r2SCAN+rVV10 run on Ge(111), with one H on each top Ge atom, etch step (*Ge)SiF3 → *GeF + SiF2(g) (SiF2 leaving), 1.25 nm² cell finished: newly formed Ge–F bond distance in the product state = 1.77 angstrom